Computed values

In3AlAs4 in P-43m, vanadium (V, which isn't a vacancy) on In's site, an ordered alloy by r²SCAN+rVV10 -> shortest V–As bond length, q = +1 2.44 Å, off-center displacement of V (charge state +1) 0.01 Å, shortest V–As bond length, q = 0 2.48 Å, off-center displacement of V (charge state 0) 0.01 Å
CuAu-ordered GaAlAs2 in P-4m2, vanadium (V, which isn't a vacancy) on Ga's site, an ordered alloy by r²SCAN -> shortest V–As bond length, q = 0 2.47 Å, off-center displacement of V (charge state 0) 0.03 Å, shortest V–As bond length, q = -1 2.50 Å, off-center displacement of V (charge state -1) 0.11 Å